Calculated properties

* Sr2Rh5As4 in Fmmm: r²SCAN states at the Fermi level 0.48 per eV per atom
* La₃SeS₂ in P3̄m1: r2SCAN+rVV10 formation energy -2.40 eV/atom
* C₆H₅N₂Cl in P1̄: r2SCAN+rVV10 mean Bader basin volume (C) 10.1 Å³, mean Bader basin volume (H) 4.9 Å³, mean Bader basin volume (N) 18.1 Å³, mean Bader basin volume (Cl) 34.7 Å³
* VO2F in P31: r²SCAN energy above hull 16 meV/atom, cohesive energy 5.43 eV/atom, density 3.46 g/cm³
* Sc6ZrAl in Cmmm: r²SCAN states at the Fermi level 1.00 per eV per atom
* Hg₃TeS₂ in Cc: r2SCAN+rVV10 states at the Fermi level per eV per atom of its element (Hg 5d) 0.001, states at the Fermi level per eV per atom of its element (Te 5s) 0.00, states at the Fermi level per eV per atom of its element (Te 5p) 0.011, states at the Fermi level per eV per atom of its element (S 3p) 0.006
* Nd₂Cu(SO₄)₂(TeO₃)₂ in P1̄: r²SCAN net moment without 4f moments 0.00 μB per formula unit
* CaMg₄V₃O₁₂ in Cc: r2SCAN+U electrons per atom (filled shells, V 3d) 2.9, band centre from the valence band top (filled shells, V 3d) -5.10 eV, electrons per atom (filled shells, O 2p) 5.1, band centre from the valence band top (filled shells, O 2p) -4.25 eV